crystal & symmetry & method & remark & formation energy [eV per atom] & measured \\
\hline
Zn4Se3Te & Cm & SevenNet-0 (machine-learned potential) & - & -0.6 & - \\
rhombohedral Hg$_7$S$_2$Se$_5$ & R3m & PBE+D3(BJ) & doubtful: it includes the strain energy of another functional's geometry & -0.1 & - \\
trigonal PbGe$_{15}$ & P3m1 & PET-OMat-S (machine-learned potential) & - & 0.1 & - \\
orthorhombic WRuO$_4$ & Cmmm & DFT (r2SCAN) & doubtful: it includes the strain energy of another functional's geometry & -1.7 & - \\
WAlN & P4/nmm & DFT-PBE & - & -0.1 & - \\
tetragonal tungsten trisulphide (WS$_3$) & P4/ncc & DFT-PBE & - & -0.3 & - \\
CuCl2 & Fm-3m & PBEsol+D3(BJ) & - & -0.2 & CuCl2 (C2/m): formation enthalpy = -220.1 kJ/mol (298 K) \\
orthorhombic tungstic oxide (WO$_3$) & Cmcm & DFT (LDA) & - & -2.5 & WO3 (monoclinic, P21/c): formation enthalpy = -842.7 kJ/mol (298 K) \\
Sr2ScNbO6 & P4/mmm & SevenNet-l3i5 (machine-learned potential) & - & -3.0 & - \\
YSc6InN8 & C2/m & SCAN & doubtful: it includes the strain energy of another functional's geometry & -1.9 & - \\
monoclinic Bi$_3$SbSeTe$_5$ & Cm & PBE+D3 & doubtful: it includes the strain energy of another functional's geometry & -0.2 & - \\
orthorhombic NiAuSi$_2$ & Pmn2$_1$ & PET-OMat-S (machine-learned potential) & - & -0.1 & - \\